Calculated properties

| Compound | Symmetry | Method | R(450 nm) [%] | R(550 nm) [%] | R(633 nm) [%] | R(650 nm) [%] |
|---|---|---|---|---|---|---|
| Al2BaIn2 | P4/nmm | r2SCAN meta-GGA | 65 | 61 | 59 | 59 |